First-principles data

With r²SCAN, we obtain for a neutral oxygen vacancy (site 1 of 3) in ordered Hf0.25Ti0.75O2 in C222 (36-atom simulation cell) an average outward displacement of the defect's nearest neighbors of 0.007 Å and a max. displacement of host atoms of 0.125 Å.
With PBE+D3(BJ), we obtain for neutral sulfur on the molybdenum site in NbMo2SnS8 (niobium molybdenum tin sulfide) in P-6m2 (36-atom simulation cell) an average outward displacement of the defect's nearest neighbors of 0.096 Å and a max. displacement of host atoms of 0.215 Å.
With PBEsol, we obtain for neutral boron on the lithium site in LiB2C4 in Amm2 (28-atom simulation cell) an average outward displacement of the defect's nearest neighbors of -0.073 Å and a max. displacement of host atoms of 0.318 Å.
Calculations on a neutral magnesium vacancy in ordered Mg0.75Zn0.25O in Pm-3m (32-atom simulation cell) with PBEsol yield an average outward displacement of the defect's nearest neighbors of 0.112 Å and a max. displacement of host atoms of 0.122 Å.
Calculations on a neutral H vacancy (12-fold site) in Sr2H3I in P-3m1 (24-atom cell) with PBE yield an average outward displacement of the defect's nearest neighbors of -0.010 Å and a max. displacement of host atoms of 0.059 Å.
Calculations on a neutral Sb vacancy (site 2 of 4) in Ga2Al3AsSb4 in Cm (30-atom cell) with PBEsol yield an average outward displacement of the defect's nearest neighbors of -0.525 Å and a max. displacement of host atoms of 0.894 Å.
With PBEsol, we obtain for neutral zinc on the sodium site in NaZnP (sodium zinc phosphide) in P4/nmm (24-atom simulation cell) an average outward displacement of the defect's nearest neighbors of -0.031 Å and a max. displacement of host atoms of 0.041 Å.
With rev-vdW-DF2, we obtain for a neutral tellurium vacancy in 2H-WTe2 in P63/mmc (24-atom simulation cell) an average outward displacement of the defect's nearest neighbors of -0.194 Å and a max. displacement of host atoms of 0.241 Å.